Computed values

r2SCAN gives Ag₂Al₇ (#162) an a of 5.003 Å, a unit cell dimension c of 6.743 Å, a D_calc of 4.597 g/cm³, a ⟨dNN⟩ of 2.780 Å and a shortest interatomic distance of 2.761 Å. PBEsol predicts that Au_Mn (3-fold site) in Mn₂₃C₆ (#225) (site fraction 1/23) (remark: doubtful) has an a of 10.35 Å, a mean dopant–neighbour distance over the 3 closest atoms of 2.297 Å and a relative change in volume per atom of 3.007 %. r2SCAN predicts that Co_Mn in Mn₂Ni₅Si (#55) (site fraction 1/8) has an a of 4.960 Å, a lattice constant b of 9.817 Å, a unit cell dimension c of 3.693 Å, a mean dopant–neighbour distance over the 12 closest atoms of 2.506 Å and a relative change in volume per atom of -0.524 %. r2SCAN gives Sn substituting for Pt in PtSbTe (P213) (1 in 8) an a of 6.693 Å, a mean dopant–neighbour distance over the 6 closest atoms of 2.978 Å and a relative change in volume per atom of 4.089 %.